Q: What does DFT-r2SCAN give for Zr2V3Ir (P63/mmc)?
A: The formation energy is -0.45 eV per atom.

Task: estimate the DFT-r2SCAN result for Sr₂Zn₃Al₂ (C2/m).
Answer: width of hyperbolic range 0.00 eV and mean interband ε2 from 800 to 2500 nm 37

Task: estimate the DFT-r2SCAN result for GaGeF₅ (Immm).
Answer: mean Bader basin volume (Ga) 6.4 Å³, mean Bader basin volume (Ge) 14.8 Å³ and mean Bader basin volume (F) 15.5 Å³

Task: estimate the DFT-r2SCAN result for LaMgAuIn (F4̄3m) (remark: metallic, and in good metals electrons carry most of the heat).
Answer: bulk over shear modulus 4.75, longitudinal sound speed 3.20 km/s, transverse sound speed 1.30 km/s, mean sound speed 1.47 km/s, Debye temperature 150 K and minimum lattice thermal conductivity 0.38 W/(m K)

Q: What does r²SCAN + SOC give for TiV2W (Fm-3m)?
A: The orbital moments (spins along a, Ti) is -0.017 μB, the orbital moments (spins along a, V) is -0.040 μB and the orbital moments (spins along a, W) is -0.029 μB.

Q: What does DFT-r2SCAN give for zinc metaarsenite (ZnAs₂O₄) (P4₂/mbc)?
A: The calculated least direct gap is 3.45 eV.

Q: What does DFT-r2SCAN give for TaPt₁₂Al₃ (P4/mmm)?
A: The resistivity times mean free path along worst axis is 29.2 ×10⁻¹⁶ Ω m².

Task: estimate the DFT-r2SCAN result for potassium yttrium double sulfate (KY(SO₄)₂) (R3̄).
Answer: electron mass (in the ab plane) 4.6 m_e